Simulation summary

DFT-PBE gives a neutral Mn vacancy (next to 4 Mn and 4 Si) in inverse Heusler Mn2CoSi (F-43m) (32-atom cell, from the pure elements) (remark: doubtful) a ΔEf of 0.54 eV.

SevenNet-0+D3(BJ) (machine-learned potential) gives the point defect V_N^{0} (next to 1 Al, 1 Ga and 2 Sc) in monoclinic Sc2GaAl3N6 (Cm) (36-atom simulation cell, with respect to the elemental phases) a ΔEf of 4.23 eV.

AM05 predicts that the point defect V_In^{0} (next to 3 As and 1 P) in orthorhombic In3PAs2 (Imm2) (30-atom simulation cell, with respect to the elemental phases) (remark: doubtful: it includes the strain energy of another functional's geometry) has a ΔEf of 3.56 eV.

DFT-PBE predicts that the point defect Si_Ge^{0} in monoclinic RuNiGeSi (P21) (32-atom simulation cell, with respect to the elemental phases) (remark: doubtful: it includes the strain energy of another functional's geometry) has a ΔEf of -0.74 eV.

MACE-MPA-0 (machine-learned potential) gives the point defect V_Si^{0} (site 2 of 4) in monoclinic SiGe (Pm) (Ge-rich case, periodic cell with 32 atoms) a ΔEf of 2.07 eV.

DFT-PBE predicts that a neutral Cd vacancy (site 5 of 6) in Cd6SSe5 (Cm) (24-atom cell, from the pure elements) has a ΔEf of 3.39 eV.

WC gives the point defect Li_i^{0} in trigonal lithium aluminum disulfide (LiAlS2) (P3m1) (36-atom simulation cell, with respect to the elemental phases) (remark: doubtful: it includes the strain energy of another functional's geometry) a ΔEf of -0.21 eV.

DFT-PBE predicts that a neutral Ti vacancy (next to 8 Al, 2 Ta and 2 Ti) in TiTaAl2 (C2/m) (36-atom cell, from the pure elements) (remark: doubtful: it includes the strain energy of another functional's geometry) has a ΔEf of 2.13 eV.

DFT-PBE predicts that the point defect V_Ge^{0} (site 1 of 2) in orthorhombic SnGe3O8 (Cmmm) (24-atom simulation cell, with respect to the elemental phases) (remark: doubtful: it includes the strain energy of another functional's geometry) has a ΔEf of 10.93 eV.

DFT-PBEsol predicts that the point defect As_Ga^{0} (site 2 of 2) in orthorhombic Ga3AlAs4 (Amm2) (32-atom simulation cell, with respect to the elemental phases) has a ΔEf of 2.03 eV.

DFT-r2SCAN gives the point defect V_Ge^{0} (8-fold site) in orthorhombic MoGeSi (Pmn21) (24-atom simulation cell, with respect to the elemental phases) (remark: doubtful: it includes the strain energy of another functional's geometry) a ΔEf of 2.94 eV.

MACE-MPA-0 (machine-learned potential) gives a neutral O vacancy (site 2 of 4) in ScInSi2O7 (C2) (33-atom cell, from the pure elements) a ΔEf of 5.23 eV.

MACE-MPA-0 (machine-learned potential) predicts that the point defect Ti_Al^{0} (site 2 of 2) in tetragonal TiNbRu4Al2 (P4/mmm) (32-atom simulation cell, with respect to the elemental phases) has a ΔEf of 0.03 eV.

DFT-PBEsol predicts that the point defect Si_i^{0} in monoclinic GeSiO4 (P21) (24-atom simulation cell, with respect to the elemental phases) has a ΔEf of 0.74 eV.

MACE-MPA-0 (machine-learned potential) predicts that the point defect V_As^{0} in rhombohedral GaAlNAs (R3m) (28-atom simulation cell, with respect to the elemental phases) has a ΔEf of 0.11 eV.

DFT-PBEsol predicts that the point defect V_Na^{0} in rhombohedral Na2Li4InSb (R-3m) (32-atom simulation cell, with respect to the elemental phases) (remark: doubtful) has a ΔEf of 0.48 eV.

DFT-PBEsol gives the point defect Sb_Se^{0} (next to 3 In and 3 Sb) in a sheet of InSbSe3 (35-atom simulation cell, with respect to the elemental phases) a ΔEf of 1.55 eV.

DFT-PBEsol gives the point defect V_Nb^{0} (next to 2 C and 4 N) in orthorhombic Ti2NbCN2 (Amm2) (24-atom simulation cell, with respect to the elemental phases) (remark: doubtful: it relaxed to a cell whose proportions differ from the given one's by over 8%) a ΔEf of 3.90 eV.

PET-MAD-S 1.6 (machine-learned potential) gives the point defect V_Ge^{0} (site 11 of 11) in triclinic Ge11Si (P1) (Si-rich case, periodic cell with 24 atoms) a ΔEf of 2.60 eV.

SevenNet-0 (machine-learned potential) predicts that a neutral O vacancy (site 2 of 2) in Sc3AlO6 (R3) (40-atom cell, from the pure elements) has a ΔEf of 6.93 eV.

DFT-PBEsol gives the point defect V_O^{0} in cuprite cuprous oxide (Cu-rich case, periodic cell with 24 atoms) a ΔEf of 1.04 eV.

DFT-PBEsol gives a neutral Al-on-W antisite (next to 8 Al and 4 Ni) in W2NiAl5 (P4/mmm) (32-atom cell, from the pure elements) a ΔEf of -0.02 eV.

revPBE gives the point defect Ga_P^{0} (next to 1 Al and 3 Ga) in trigonal InGaAlP3 (P3m1) (24-atom simulation cell, with respect to the elemental phases) (remark: doubtful: it includes the strain energy of another functional's geometry) a ΔEf of 2.61 eV.

rSCAN gives the point defect V_B^{0} (site 4 of 9) in monoclinic B12P6As3BiSb2 (Pm) (24-atom simulation cell, with respect to the elemental phases) (remark: doubtful: it includes the strain energy of another functional's geometry) a ΔEf of 1.43 eV.

MACE-MPA-0 (machine-learned potential) predicts that the point defect V_W^{0} in 2H-tungsten diselenide (W-rich case, periodic cell with 24 atoms) (remark: doubtful: it includes the strain energy of another functional's geometry) has a ΔEf of 2.93 eV.

MACE-MPA-0 (machine-learned potential) predicts that a neutral Ge-on-Ti antisite (site 1 of 3) in Ti2GeSi3 (C222) (24-atom cell, from the pure elements) has a ΔEf of 3.36 eV.

r²SCAN+D3(BJ)-ATM predicts that the point defect V_Al^{0} (site 2 of 2) in monoclinic ScAlN2 (C2/m) (24-atom simulation cell, with respect to the elemental phases) has a ΔEf of 8.36 eV.

DFT-PBE gives the point defect V_Nb^{0} in trigonal TaNbC (P3m1) (27-atom simulation cell, with respect to the elemental phases) a ΔEf of 4.79 eV.

DFT-r2SCAN gives a neutral O vacancy in anatase TiO2 (I41/amd) (30-atom cell, O-rich) (remark: doubtful: it includes the strain energy of another functional's geometry) a ΔEf of 5.47 eV.

SevenNet-0 (machine-learned potential) predicts that the point defect V_Mg^{0} (site 1 of 3) in trigonal Mg2ZnO3 (P-3m1) (48-atom simulation cell, with respect to the elemental phases) has a ΔEf of 6.71 eV.

DFT-PBEsol gives a neutral O vacancy (4-fold site) in ScTaO4 (C2/c) (24-atom cell, from the pure elements) (remark: doubtful: it includes the strain energy of another functional's geometry) a ΔEf of 5.99 eV.

DFT-PBE gives a neutral As interstitial in InGaAs2 (P-4m2) (24-atom cell, from the pure elements) (remark: doubtful: it includes the strain energy of another functional's geometry) a ΔEf of 3.03 eV.